{"formula": "an Al vacancy near the interface of SiO2 on the polar faces of Al0.25Ga0.75N", "case": "5.9 Å into the Al0.25Ga0.75N from interface 1, the metal face, (0001), of Al0.25Ga0.75N against SiO2, at a site bonded to 4 N, Fermi level at the VBM of Al0.25Ga0.75N, against fcc Al", "xc": "HSE", "remark": "one site in one model; the defect moves or rebonds away from this site; includes a wider rearrangement of the stack; not converged with the cell's size; an unsure charge correction; a hybrid's energy for a metal is a doubtful reference; not checked against measurements", "ΔHf (q = +4) [eV]": 6.20}